Task: estimate the DFT-LDA result for the (110) surface of rock-salt PbSe (Fm-3m) (19.2 Å film).
Answer: E$_{vac}$ − E$_F$ 4.61 eV

Task: estimate the DFT-LDA result for the (11-20) surface of ZrVWC2 (R3m) (9.3 Å film).
Answer: E$_{vac}$ − E$_F$ 3.79 eV

Task: estimate the DFT-LDA result for the (11-20) surface of theta-TaN (P-6m2) (4.4 Å film).
Answer: E$_{vac}$ − E$_F$ 4.41 eV
In experiments on TaN (phase not stated), the work function is 4.3 eV (film, approximate, gate metal).

Q: What does DFT (PBE) give for the (11-20) surface of PtSeTe (P3m1) (5.9 Å film)?
A: The E$_{vac}$ − E$_F$ is 5.01 eV.

Task: estimate the r2SCAN meta-GGA result for the (11$\bar{2}$0) surface plane of TaNbC (No. 156) (d$_{slab}$ = 4.7 Å).
Answer: E$_{vac}$ − E$_F$ 3.49 eV

Task: estimate the DFT (PBEsol) result for the (110) surface plane of MnNiAlSi (No. 216) (d$_{slab}$ = 8.0 Å).
Answer: E$_{vac}$ − E$_F$ 4.68 eV

Task: estimate the DFT (PBEsol) result for the (100) surface plane of ZrCuSi$_2$ (No. 129) (d$_{slab}$ = 5.5 Å).
Answer: E$_{vac}$ − E$_F$ 4.29 eV

Q: What does DFT (PBE) give for a two-dimensional (2D) nanosheet of ordered W$_{0.5}$Mo$_{0.5}$Te$_2$ (No. 31) (2L)?
A: The E$_{vac}$ − E$_F$ is 4.31 eV.